Calculated properties

r2SCAN predicts that Cr [Im-3m, #229] has a one-dimensional r.m.s. amplitude of vibration of chromium atoms at 298 K of 0.059 Å. r2SCAN gives Heusler Ru2HfSn [Fm-3m, #225] a one-dimensional r.m.s. amplitude of vibration of ruthenium atoms at 298 K of 0.054 Å, a one-dimensional r.m.s. amplitude of vibration of hafnium atoms at 298 K of 0.054 Å and a one-dimensional r.m.s. amplitude of vibration of tin atoms at 298 K of 0.057 Å. r2SCAN gives Na2ReO3 [P63/mcm, #193] a one-dimensional r.m.s. amplitude of vibration of sodium atoms at 298 K of 0.108 Å, a one-dimensional r.m.s. amplitude of vibration of rhenium atoms at 298 K of 0.072 Å and a one-dimensional r.m.s. amplitude of vibration of oxygen atoms at 298 K of 0.098 Å. r2SCAN+rVV10 gives Sr3ScP3 [Pnma, #62] a one-dimensional r.m.s. amplitude of vibration of strontium atoms at 298 K of 0.103 Å, a one-dimensional r.m.s. amplitude of vibration of scandium atoms at 298 K of 0.090 Å and a one-dimensional r.m.s. amplitude of vibration of phosphorus atoms at 298 K of 0.099 Å.